DFT results

Calculations on Mg2CuGaSe4 in Aem2 with ωB97X (remark: doubtful: it includes the strain energy of another functional's geometry) yield an energy relative to the I4̄2m ordering of 14.78 meV per atom.
With hybrid DFT (HSE06), we obtain for trigonal BGaN₂ in P3m1, no. 156 (biaxially strained by +2% in the (0001) plane) a calculated smallest direct gap of 4.792 eV and a harmonic mean of the directional hole effective masses of 0.672 mₑ.
With rMS-RPBEl, we obtain for cubic GaLa₆LuO in F4̄3m, no. 216 a ΔHf of -0.62 eV per atom.
Calculations on cubic Ba₂MoO₆Zn in Fm3̄m, no. 225 with hybrid DFT (HSE06) yield a ΔHf of -2.43 eV per atom.
Calculations on trigonal Fe₂In₃ in P3̄m1, no. 164 (biaxially strained by +1% in the (0001) plane) with DFT-PBEsol yield a unit cell dimension a of 4.479 Å, a c-axis lattice parameter of 5.327 Å, a ρ_calc of 8.185 g cm⁻³, a mean distance to the closest neighbouring atom of 2.574 Å, a minimum distance from In to its nearest neighbors of 2.557 Å and a distance from In to its farthest first-shell neighbor of 3.275 Å.
With DFT (r2SCAN), we obtain for tetragonal GaInSe₂ in P4₂/m, no. 84 a median ħω of optical transitions of 4.568 eV.
With DFT-PBEsol, we obtain for orthorhombic Al₆AsP₄Sb in C222, no. 21 a cell volume per atom of 22.1 Å³/atom.
With r2SCAN+D3(BJ), we obtain for trigonal HgIInTe in P3m1, no. 156 (biaxially strained by +1.6% in the (0001) plane) a cell volume per atom of 37.4 Å³/atom.
Calculations on MnFe3Sn4 in R3 with DFT (r2SCAN) (remark: doubtful: it includes the strain energy of another functional's geometry) yield a ΔHf of 0.32 eV per atom.
With DFT-PBEsol, we obtain for hexagonal K₂Pd in P6/mmm, no. 191 an elastic constant C13 of 7.88 GPa, an elastic constant C33 of 27.98 GPa, an elastic constant C44 of 3.17 GPa and a νH of 0.400.
Calculations on orthorhombic Ce₂Cl₅O₂ in Cmmm, no. 65 with DFT (r2SCAN) yield a density of states within about 0.2 eV of the Fermi energy of 0.797 states/eV per atom.
With HSE06+D3, we obtain for triclinic C₅H₆N₂O₄ in P1̄, no. 2 (external pressure of 3 GPa) a calculated energy gap of 4.84 eV.
Calculations on tetragonal Cu₇Fe in I4/mmm, no. 139 with DFT (LDA) yield a total magnetic moment per atom of 0.35 Bohr magnetons per atom.
Calculations on monoclinic O₈P₂RbTa in C2/m, no. 12 (uniaxially strained by +0.5% along [001]) with DFT (r2SCAN) yield a strain energy per atom of -0.060 meV per atom and a tension-positive uniaxial stress of 0.170 GPa.
With AM05, we obtain for rhombohedral GaSe₂V in R3̄m, no. 166 (remark: doubtful: it includes the strain energy of another functional's geometry) a ΔHf of -0.45 eV per atom.
Calculations on orthorhombic FeNbTa in Fmmm, no. 69 with DFT (r2SCAN) yield a cell volume per atom of 15.5 Å³/atom.
With hybrid DFT (HSE06), we obtain for monoclinic N₆Zn in C2, no. 5 a calculated energy gap of 5.15 eV.
Calculations on BiNiO3 in R3m with MS-B86bl yield a total magnetic moment per atom of 0.20 Bohr magnetons per atom.
With DFT (r2SCAN), we obtain for PbMgSnS3 in P3m1 a cell volume per atom of 23.0 Å³/atom.
With DFT-PBEsol, we obtain for tetragonal La₃Ni₂S₆ in I4/mmm, no. 139 a ΔHf of -1.54 eV per atom.
Calculations on MnCo2Al in Fm-3m with optB88-vdW yield a cell volume per atom of 11.4 Å³/atom.
With HSE06+D3, we obtain for S in C2/c (at 8 GPa) a calculated smallest direct gap of 2.894 eV.
Calculations on Ti2ZrMoSe8 in C2/m (+3% biaxial strain in the (100) plane, other dimensions held) with hybrid DFT (HSE06) yield a calculated energy gap of 0.00 eV.
With DD-r2SCANH, we obtain for monoclinic C₄H₈N₂O₃ in P2₁, no. 4 (external pressure of 3 GPa) a calculated smallest direct gap of 8.283 eV.